DFT results

formula & symmetry & method & remark & highest-frequency Γ mode without LO–TO splitting [cm^-1] \\
\hline
rhombohedral PSeYZr & R3m & PET-OMat-S (machine-learned potential) & without LO-TO splitting & 355 \\
HgZnSeTe & Pmn21 & LDA & without LO-TO splitting & 216 \\
cubic Co$_{2}$MgNb & Fm$\bar{3}$m & PBEsol & without LO-TO splitting & 346 \\
tetragonal BaCrO$_{4}$ & I4$_{1}$/amd & AM05 & without LO-TO splitting & 927 \\
tetragonal Mo$_{4}$PtTa$_{5}$ & P4/mmm & PET-OMAD-S (machine-learned potential) & without LO-TO splitting & 234 \\
HfTi2C3 & I4/mmm & MACE-MPA-0 (machine-learned potential) & without LO-TO splitting & 663 \\
VP2S6 & R3 & PET-OMat-S+D3(BJ) (machine-learned potential) & without LO-TO splitting & 544 \\
monoclinic MoSSe$_{3}$W & P2$_{1}$/m & MACE-MPA-0+D3(BJ) (machine-learned potential) & without LO-TO splitting & 395 \\
tetragonal AsBaGePd$_{2}$ & I4/mmm & PBEsol & without LO-TO splitting & 204 \\
monoclinic Cs$_{2}$H$_{5}$N & Cm & BLYP+D3(BJ) & doubtful: it relaxed to a cell whose proportions differ from the given one's by over 8%; without LO-TO splitting & 3154 \\
trigonal Cd$_{2}$HgMgTe$_{4}$ & P3m1 & PBEsol & without LO-TO splitting & 253 \\
rhombohedral CoCu$_{3}$Ni & R3m & EAM (force field) & without LO-TO splitting & 285 \\